Q: What does r2SCAN+U give for MnCl (space group P63/mmc)?
A: The energy of formation is -0.86 eV/atom.

Task: estimate the r2SCAN meta-GGA result for ScV2B6 (space group P6/mmm).
Answer: energy of formation -0.82 eV/atom

Task: estimate the r2SCAN meta-GGA result for TlCaI$_3$ (space group Pm$\bar{3}$m).
Answer: electronic permittivity by r2SCAN 3.95

Q: What does HSE06 hybrid DFT give for GdCmO3 (space group P3m1)?
A: The calculated band gap is 4.96 eV.

Q: What does r2SCAN meta-GGA give for Sn (space group R$\bar{3}$)?
A: The density is 6.26 g/cm³, the energy above competing phases is 99 meV/atom, the cohesive energy is 3.16 eV/atom and the states at Fermi level is 0.15 per eV per atom.
Experimentally, Sn (I41/amd) has a cohesive energy of 301.2 kJ/mol (sublimation enthalpy at 298 K). Experimentally, Sn (white tin, I41/amd) has a density of 7.3 g/cm³ (293 K).

Task: estimate the r2SCAN meta-GGA result for Re3Ni3IrPt (space group P-6m2).
Answer: volume 13.2 Å³/atom

Q: What does the Bethe-Salpeter equation (on r2SCAN's bands) give for RbBeSbF$_6$ (space group P2$_1$) (gap: HSE06)?
A: The binding energy of the lowest singlet exciton by the Bethe-Salpeter equation is 2.252 eV, the height of the first bright exciton above the lowest singlet is 0.000 meV, the total oscillator strength of the first bright exciton is 2.51 per nm³, the best-polarised oscillator strength of the first bright exciton is 7.5 per nm³ and the height of the lowest singlet exciton above the lowest triplet is 1475.3 meV.

Task: estimate the r2SCAN meta-GGA result for CaTiO$_3$ (space group R$\bar{3}$c).
Answer: net moment 0.00 μB/atom

Q: What does r2SCAN meta-GGA give for ZrMnAl (space group Amm2)?
A: The energy of formation is -0.42 eV/atom.

Task: estimate the r2SCAN meta-GGA result for NaScW2O8 (space group P2/c).
Answer: volume 12.1 Å³/atom

Q: What does DFT (PBE) give for TiIrGa (space group P63/mmc)?
A: The net moment is 0.00 μB/atom.

Q: What does DFT (PBE) give for C15 ZrMo$_2$?
A: The net moment is 0.00 μB/atom.

Task: estimate the r2SCAN meta-GGA result for Co$_3$Ni$_4$H$_3$ (space group R3).
Answer: density 8.54 g/cm³, energy above competing phases 70 meV/atom, cohesive energy 3.93 eV/atom and states at Fermi level 0.57 per eV per atom

Q: What does r2SCAN+rVV10 give for CsTaS$_3$ (space group Cmc2$_1$)?
A: The density is 4.93 g/cm³, the energy above competing phases is -41 meV/atom and the cohesive energy is 5.01 eV/atom.

Task: estimate the r2SCAN meta-GGA result for CuMn$_2$Cr$_2$O$_8$ (space group C2/m).
Answer: net moment 0.00 μB/atom

Q: What does HSE06 hybrid DFT give for LiFeTcO4 (space group Imma)?
A: The calculated least direct gap is 2.70 eV, the density is 5.08 g/cm³ and the energy above competing phases is 21 meV/atom.